1. In2 La2 O1 Sc2 [I4/mmm, #139], Ge-on-In substitution (GeIn), sublattice concentration 1/10: r²SCAN lattice constant a 4.525 Å, lattice constant c 16.80 Å, mean distance from the doped site to its 9 nearest neighbours 3.152 Å, change in volume per atom -1.308 %
2. Ge3 Sc5 [P6_3/mcm, #193], W-on-Sc substitution (WSc) (8-fold site), sublattice concentration 1/20: PBEsol substitution energy 1.69 eV
3. Ni1 Sc1, (110) thin film, around 9 angstroms thick, outermost nickel swapped out for palladium: PBEsol density of states within about 0.2 eV of the Fermi level 0.676 states/eV per atom
4. La2 Li1 O6 Ru1 [C2/m, #12], Re-on-Ru substitution (ReRu), sublattice concentration 1/4: AM05 (remark: not the ground state) net spin moment of the cell 6.999 μB, largest spin moment on one atom 1.641 μB
5. Mo2 Ta1 W1, (010) thin film, ~9 Å thick, indexed on the ordered crystal's axes, outermost Mo replaced by Nb: rMS-RPBEl density of states within about 0.2 eV of the Fermi level 0.713 states/eV per atom
6. (001)-oriented Co1 Ge2 La1 surface [Cmcm, #63], t_film = 12.6 Å: HISS work function 3.85 eV
7. Hf2TaSe6, sheet: HSE06 work function 4.89 eV
8. (010)-oriented Be2 Mg1 Te3 surface [Cc, #9], t_film = 12.6 Å: r2SCAN+D3(BJ) theoretical band gap 2.49 eV
9. (010)-oriented Ir3 Ti4 surface [P-1, #2], t_film = 11.5 Å: HSE06 (remark: doubtful: it includes the strain energy of another functional's geometry) surface energy 2.12 J/m²
10. In1 Sb1 [Cmcm, #63]: OFR2 density of states within about 0.4 eV of the Fermi level 0.405 states/eV per atom
11. B2 Ga2 O7 Sr1 [Cmcm, #63], neutral missing Ga atom (VGa), supercell of 48 atoms: DD-r2SCANH net spin moment of the cell 3 μB, largest spin moment on one atom 0.770 μB
12. As3 Co1 Ir4 La2 [P-4m2, #115]: PBEsol density of states within about 0.4 eV of the Fermi level 0.605 states/eV per atom, spin polarisation near the Fermi level -21.06 %, largest spin moment on one atom 1.560 μB